Calculated properties

Compound  Space group  System  Method  Maximum distance from Si to its first-shell neighbors [Å]  Relative volume change [%]
GeH3BCl5NSi  P2_1/m, no. 11  at 1 GPa  HSE06+D3  1.709  -10.88
NiZrSi3  Cmmm, no. 65  at 6 GPa  r2SCAN  2.324  -3.551